Simulation summary

Within r2SCAN, a Zn atom (bonded to 3 O at 1.84 to 2.00 Å) in low-density amorphous structure of InGaZnO₄ at 4.75 grams per cubic centimetre (quenched structure 8, no defects) (remark: such values missed their lab check; a learned potential made the glass) is found to have a quadrupole coupling C_Q of ⁶⁷Zn of 50.3 MHz and a field-gradient asymmetry η of 0.67.